DFT results

crystal, symmetry, method, "near-Fermi-level density of states (DOS, window half-width ≈ 0.2 eV) [states/eV per atom]", Fermi velocity averaged over the Fermi surface [10⁵ m/s], near-EF spin polarization [%], maximum spin magnetic moment on a single atom [μB]
CeLi2In, Fm-3m, LDA, 3.414, 0.474, 88.61, 0.819